Q: What does rev-vdW-DF2//r2SCAN+rVV10 give for the reaction TaCl5 → TaCl4* + Cl* (dissociative adsorption) on adsorbate-free Ta(110) (slab model with a 1.23 nm² lateral cell) (remark: not checked against measurements)?
A: The adsorption energy before reaction, E(adsorbed) − E(separated) is -4.74 eV and the reaction energy for the lowest-energy site found, from separated reactants to product is -5.34 eV.

Q: What does r2SCAN+rVV10 give for the band of the O-H stretch of hydrogen-bonded OH bonded to two Hf (the higher in wavenumber of 2 such; one mode per cell) at the reacting site after the step O-H* + MoF6 → O-MoF5* + HF on hydroxylated (-111)-oriented monoclinic HfO<sub>2</sub> surface with 2.3 × 10¹⁴ terminal and 2.3 × 10¹⁴ bridging OH per cm² (computational cell 1.3 nm² in area) (remark: not checked against measurements; other bonds also changed, which the equation doesn't show; the product may have lower forms)?
A: The I<sub>IR</sub> per cell (E ⊥ surface) is 68 km/mol.

Q: What does DFT-r2SCAN give for an O atom (bonded to 1 In, 1 Ga and 1 Zn; 2.41 Å from the defect) at interstitial H (charge +1; as a hydroxyl; nearest metals In at 2.6 Å, In at 2.7 Å, In at 2.8 Å, In at 2.9 Å and Ga at 3.1 Å) in amorphous multicomponent oxide with In, Ga and Zn cations in a mole ratio of 4:2:3 (remark: such values missed their lab check; a learned potential made the glass)?
A: The C_Q (e²qQ/h) of ¹⁷O is 5.07 MHz and the asymmetry parameter η of the electric field gradient tensor is 0.45.

Task: estimate the HSE06-D3(BJ)//r2SCAN+rVV10 with a CCSD(T) cluster correction result for the etch step (*CH2)SiF(CH3)2 + HF(g) + H2O(g) → *CH3 + H2O(g) + SiF2(CH3)2(g) (HF breaking the last Si-C back bond, with H2O as the proton's relay) on hydroxylated α-cristobalite SiO<sub>2</sub>(101) (4.9 OH/nm², single silanols) (simulation box with 1.63 nm² in-plane area) (remark: not checked against measurements).
Answer: total adsorption energy of the two co-adsorbed reactants (negative for exothermic adsorption) -1.16 eV, reaction energy from separated reactants to separated products -1.05 eV, relative energy of the adsorbed product state (separated reactants = 0) -2.10 eV and energy to remove the two co-adsorbed product molecules to the gas phase 1.06 eV

Task: estimate the one-shot HSE06 on r2SCAN+rVV10 orbitals and geometries result for a free-standing (001) slab of polar orthorhombic (Pca21) ZrO<sub>2</sub> with 6 cation layers (polar axis along c, 1×2 cell of 53 Å² with 1 Ca on Zr sites in the middle layers, 1 O vacancy, and 2 each of OH⁻ added on the positive face and H⁺ on the negative face) (remark: not checked against measurements; sensitive to the arrangement of H; the k-mesh can miss a band edge).
Answer: surface ionization energy at the positive end of the polarization 7.33 eV, ionisation potential at the negatively polarised face 7.69 eV, electron affinity of the positive polar surface 2.16 eV, E<sub>vac</sub> − E<sub>CBM</sub> at the negative polar face 2.53 eV and calculated band gap E<sub>g</sub> (counting any surface states) 5.17 eV

Task: estimate the RPBE result for a 6-atom tungsten nucleus on the clean IrO<sub>2</sub>(110) surface (most favorable adsorption geometry found, cluster unreacted with the surface) (remark: the same calculation in r2SCAN+rVV10 missed its lab check; may include a change of the surface itself; a larger cell may hold a lower, longer shape; rests on an intact structure that is metastable against reacting with the surface; the thin slab distorts).
Answer: formation energy per atom relative to the bulk metal 1.31 eV, cohesive energy per atom of the adsorbed cluster, including its bonding to the surface, vs. free atoms (positive = bound) 6.35 eV, E_4 + E_2 − E<sub>N</sub> (adsorbed clusters, N the total number of atoms) -0.29 eV and E_3 + E_3 − E<sub>N</sub> (adsorbed clusters, N the total number of atoms) 0.80 eV

Q: What does DFT-PBEsol give for monoclinic (P21/c) ZrO2 (clamped to the polar phase's (011) plane at -2% biaxial strain, in its own lowest orientation) (remark: not checked against measurements)?
A: The energy relative to the polar orthorhombic Pca2_1 film is -43.5 meV per formula unit.

Q: What does r2SCAN+rVV10//rev-vdW-DF2 give for CH<sub>3</sub>NC(CH)N* → CH<sub>3</sub>NCCH* + N* on Al/Cu-terminated θ-CuAl<sub>2</sub>(101) (remark: the same calculation in rev-vdW-DF2 missed its lab check; the surface itself rearranges)?
A: The E<sub>TS</sub> − E<sub>IS</sub>, with the adsorbed reactant as initial state is 1.20 eV.